Simulation summary

Q: What does r2SCAN+rVV10 give for the sulfur vacancy with an added fluorine atom near the interface of amorphous Al₂O₃ deposited on monolayer MoS₂ (interface 1, 1.5 Å deep in the monolayer MoS₂) (remark: one site in one model; a broken-symmetry spin state; not checked against measurements)?
A: The binding energy (positive if bound) relative to a free F atom (charge -1 before and after) is 4.04 eV and the binding energy (positive if bound) relative to a free F atom (Fermi level at the CBM of monolayer MoS2) is 4.04 eV.

Task: estimate the DD-PBE0 on HSE06 geometries result for Si_In–V_In in InP (charge -1, spin 1/2, about C1 symmetry, nucleus: In with 4 P at 2.54 to 2.61 Å, 2.55 Å from the atom with the most spin) (remark: the isotropic part lacks core polarization).
Answer: isotropic ¹¹⁵In hyperfine coupling a -94.5 MHz and axial ¹¹⁵In hyperfine coupling b (A∥ = a + 2b) 3.18 MHz

Q: What does HSE06 give for Mg_C–Si_C in cubic diamond (C) (charge -1, spin 1/2, about Cs symmetry, nucleus: C with 4 C at 1.51 to 1.55 Å, 4.41 Å from the atom with the most spin, mean of 2 alike)?
A: The principal ¹³C hyperfine value (smallest in size) is 12.5 MHz, the principal ¹³C hyperfine value (middle in size) is 12.7 MHz, the principal ¹³C hyperfine value (largest in size) is 15.8 MHz and the core-polarization part of the isotropic ¹³C hyperfine coupling is -0.50 MHz.

Task: estimate the harmonic transition-state theory on r2SCAN+rVV10//rev-vdW-DF2 result for the reaction Al(EtCp)* → Al* + (EtCp)* on Al-terminated NiAl(100) (remark: the same calculation in rev-vdW-DF2 missed its lab check on barriers; the barrier may be far too high, as the path may not begin at the reactant's lowest pose).
Answer: log10 of the backward rate constant in s⁻¹ (300 °C, per site at unit coverages) -1.5 and log10 of the reaction probability per collision from the gas (300 °C) 0.0

Q: What does HSE06 give for the Tc_Al defect in α-Al₂O₃ (Q = +2, S = 1, ~C1)?
A: The net spin on all the Al atoms is 0.04 electrons, the net spin on all the O atoms is 0.41 electrons and the net spin on all the Tc atoms is 1.55 electrons.

Task: estimate the r2SCAN+rVV10//rev-vdW-DF2 result for WOCl₄(g) + 2 Al(CH₃)₃(g) = W(s) + 2 Al(CH₃)Cl₂(g) + CO(g) + 3 CH₄(g) (remark: this method missed its lab check, putting depositions too far uphill).
Answer: electronic reaction energy -3.17 eV, reaction free energy with each gas at 1 bar (200 °C) -4.86 eV, reaction free energy with each gas at 1 bar (300 °C) -5.19 eV and reaction free energy with each gas at 1 bar (400 °C) -5.53 eV

Task: estimate the r2SCAN+rVV10 result for CoCp2 adsorbed on Si0.5Ge0.5(100), with OH on each dimer's Si and H on its Ge, on alternate sides of the row (coverage 0.82 × 10¹⁴ cm⁻², molecular state) (remark: one random arrangement of the alloy).
Answer: net Bader charge on the adsorbate 0.05 e, vacuum level shift on adsorption -0.36 eV and magnitude of the adsorbate's Hirshfeld spin moment 0.98 μB

Task: estimate the r2SCAN result for one additional N atom incorporated in an amorphous TaC matrix (energetically preferred site at half saturation, equilibrated with an ideal N₂ gas reservoir, averaged over cells) (remark: not checked against measurements; the glass itself settled at a site, which makes this unsure; a cell of the glass isn't fully settled; a most stable site has a host atom moved to another place, and a lower one may have been missed; a site's energy may be too low, if the glass itself settled; a learned potential made the glass).
Answer: log10 of the gas pressure in bar (25 °C) -56.9, log10 of the gas pressure in bar (100 °C) -43.7 and log10 of the gas pressure in bar (400 °C) -20.3